Calculated properties

Within DFT (LDA), a sheet of Zn3PbSi2Cl18 (remark: doubtful: the cell and its end members may not have kept one structure) is found to have a mixing enthalpy ΔH_mix with respect to ZnPbCl6 and ZnSiCl6 in the same 2D structure of 1.340 meV/atom.